Simulation summary

Formula; Space group; Case; Functional; Remark; Result
Y2H2ClI3; P3m1; V_Y^{0} center (site 1 of 2), 32 atoms per supercell; rVV10; doubtful: the moment doesn't fit the electron count, so bands are partly filled on this k-mesh; "net magnetic moment of the simulation cell (spin only) 2.449 μB; maximum spin magnetic moment on a single atom 0.223 μB"
Cs2ScCl5; P4/mmm; Hf_Sc center, substituted fraction x = 1/4; LDA; -; "net magnetic moment of the simulation cell (spin only) 0.998 μB; maximum spin magnetic moment on a single atom 0.292 μB"
CuBC4N4; P-43m; W_Cu center, substituted fraction x = 1/4; r2SCAN; -; "net magnetic moment of the simulation cell (spin only) 1 μB; maximum spin magnetic moment on a single atom 0.141 μB"
layered LiRhO2; -; Cd_Li center, substituted fraction x = 1/13; r2SCAN+rVV10; doubtful: the moment doesn't fit the electron count, so bands are partly filled on this k-mesh; "net magnetic moment of the simulation cell (spin only) 0.854 μB; maximum spin magnetic moment on a single atom 0.075 μB"
Mg3Cd3Se2Te4; P3m1; In_Cd center (site 1 of 3), substituted fraction x = 1/9; MS0; doubtful: the moment doesn't fit the electron count, so bands are partly filled on this k-mesh; "net magnetic moment of the simulation cell (spin only) 0.778 μB; maximum spin magnetic moment on a single atom 0.194 μB"
wurtzite-stannite MgCu2SiS4; -; Lu_Mg center, substituted fraction x = 1/4; WC; -; "net magnetic moment of the simulation cell (spin only) 0.912 μB; maximum spin magnetic moment on a single atom 0.280 μB"
RbTaSBr4; C2; neutral Br vacancy (2-fold site), 28-atom cell; rVV10; doubtful: the moment doesn't fit the electron count, so bands are partly filled on this k-mesh; "net magnetic moment of the simulation cell (spin only) 0.894 μB; maximum spin magnetic moment on a single atom 0.280 μB"
Sr-åkermanite (Sr2MgSi2O7); P-421m; Rb substituting for Sr, 1 in 8; r2SCAN; -; "net magnetic moment of the simulation cell (spin only) 1 μB; maximum spin magnetic moment on a single atom 0.101 μB"
InGa4Al2As7; R3m; V_Ga^{0} center (site 3 of 4), 42 atoms per supercell; MS-PBEl; doubtful; "net magnetic moment of the simulation cell (spin only) 0.250 μB; maximum spin magnetic moment on a single atom 0.044 μB"
MoO2Cl2; -; N_O center (site 2 of 2) in a sheet, doped with 25% nitrogen; LDA; -; "net magnetic moment of the simulation cell (spin only) 1 μB; maximum spin magnetic moment on a single atom 0.322 μB"
rhombohedral LiNbO3; R3c; Pd_Li center, substituted fraction x = 1/14; PBEsol+SOC; -; "net magnetic moment of the simulation cell (spin only) 0.990 μB; maximum spin magnetic moment on a single atom 0.721 μB; highest atom-resolved orbital moment m_L in absolute value 0.275 μB"
LiNbO3-type MgTiO3; R3c; Ir substituting for Ti, 12.5% Ir; r2SCAN; -; "net magnetic moment of the simulation cell (spin only) 1 μB; maximum spin magnetic moment on a single atom 0.544 μB"